First-principles data

Within r²SCAN, an In atom (bonded to 7 O; 2.78 Å from the defect) at interstitial H (charge +1; as a hydroxyl; nearest metals In at 2.6 Å, In at 2.7 Å, In at 2.8 Å, Ga at 2.8 Å and Zn at 2.9 Å) in a-InGaZnO4 (cooling rate 270 K/ps) (remark: such values missed their lab check, which had only other elements; a learned potential made the glass; includes a lasting rearrangement of the glass) is found to have a quadrupole coupling C_Q of ¹¹⁵In of -122 MHz and a field-gradient asymmetry η of 0.18.